At the transition-state theory on r2SCAN+rVV10 level, the reaction Si-O + H2O → Si-OH + H-O of one molecule with one Si-O bond in amorphous Na2Si2O5 (at one 1.57 Å bond picked for a low transition state, with the attacked Si bonded to 4 O, and the leaving O to 1 Si and 3 Na at angles of 119°, 119° and 120° to the bond) (remark: not checked against measurements; a learned potential made the glass; other bonds change too; may be several orders of magnitude too high; the search is unsure in glasses with a metal; includes the molecule's move from another atom, where it may react more easily; the attacked bond doesn't fully break; no tunnelling or back reaction) shows a log10 of the rate constant in s⁻¹ (once the molecule is beside the bond, 25 °C) of -6.5.